hybrid DFT (HSE06) gives the Ru interstitial in monoclinic hafnium dioxide (P2_1/c) (charge +2, spin 1, about Ci symmetry, nucleus: Hf with 7 O at 2.05 to 2.24 Å and 1 Ru at 2.56 Å, 2.56 Å from the atom with the most spin, mean of 2 alike) (remark: the ground state is unsure) a net spin within the atom's Voronoi cell of -0.010 electrons and an integrated d spin density inside the atomic PAW sphere of -0.010 electrons.

r2SCAN on r2SCAN+rVV10 geometries gives an I atom (in H2ISi; bonded to Si, and to Zr of the surface) of reacted SiH2I2 (split into H2ISi (on O and Zr) and I (on Zr)) on ZrO2(-111) (monoclinic, clean surface) (at a coverage of 0.75/nm²) (remark: other products may be lower) a Bader effective charge of iodine in the ground state of -0.57 e, a QTAIM charge of I in the presence of the core hole, including the hole's charge of 0.10 e and a Bader electrons gained by the adsorbate upon core-hole creation (overestimates the charge transfer) of 0.18.

scalar-relativistic r2SCAN predicts that the isolated neutral Ga–Ge diatomic system (lowest unrestricted SCF solution located) has a number of excess majority-spin electrons at a distance of 2 Å of 3 and a number of excess majority-spin electrons at a distance of 2.2 Å of 3.

r2SCAN-D4//ωB97X-D3(BJ) predicts that the gas-phase reaction between RuO4 and CH3OH yielding the addition product RuO3(CH3O)(OH) (remark: not checked against measurements) has a Δ‡H at 298 K (singlet PES, referenced to separated reactants) of 86.3 kJ mol⁻¹.

r2SCAN on r2SCAN+rVV10 geometries predicts that a surface O atom (bonded to H and Si, and to Hf of the adsorbate; level with the adsorbate-free surface's top heavy atom) beside the adsorbed product of the step O-HfCl3* + iPrOH → O-HfCl2(OiPr)* + HCl (earlier: HfCl4 binds at O-H and loses Cl as HCl) on α-cristobalite SiO2(101) with 4.9 single silanols per nm² (coverage 0.61 per nm²) (remark: the product may have lower forms) has a Bader effective charge of oxygen in the ground state of -1.49 e and a QTAIM charge of O in the presence of the core hole, including the hole's charge of -0.91 e.

PBE0-D3(BJ)/SMD//B3LYP-D4 with no outer waters and a literature proton hydration energy predicts that the deprotonation of C6H16NO3⁺ to C6H15NO3 and H⁺ in aqueous solution (ligand, in any protonation state: triethanolamine) (remark: the same calculation in ωB97M-V/SMD missed its lab check; the method's mean absolute error on like measurements is 3.8 log units) has an ionisation constant pKa at 25 °C of 11.0.

DFT (r2SCAN) predicts that an O atom (bonded to 1 In, 1 Ga and 1 Zn; to 2 In, 1 Ga and 1 Zn without the defect; 1.56 Å from the defect) at interstitial H (charge +1; as a hydroxyl; nearest metals Zn at 2.4 Å, In at 2.6 Å, In at 2.7 Å, Zn at 2.8 Å and Ga at 2.9 Å) in amorphous indium gallium zinc oxide with an atomic ratio of In:Ga:Zn = 2:2:1 (remark: not checked against measurements; a learned potential made the glass; without the cell's charged background, about 0.2 eV higher per unit of positive charge; with the core hole its sign may differ) has an initial-state chemical shift of the O 1s binding energy from its mean in the defect-free film of 0.13 eV and an O 1s binding energy shift in the initial-state approximation, relative to the same atom without the defect of -0.32 eV.

r2SCAN+rVV10 with PBEsol's Born charges and ε∞ gives rutile TiO2 with 1 O replaced by N and 1 by F in a supercell of 16 formula units (lowest arrangement found, stress-free, space group Fmm2, the ideal rutile cell's axes a ≤ b, single domain at 0 K and fixed strain) (remark: this method missed its lab check; functionals disagree on how polar it is; the cell is polar, so this may be a frozen ferroelectric's response; undoped rutile TiO2 comes out much too soft) a dielectric constant along c between fields of ±1 MV/cm of 238, an induced dipole moment per unit volume along c in a 1 MV/cm field of 21.00 μC/cm² and an energy storage density at 1 MV/cm along c of 8.48 J/cm³.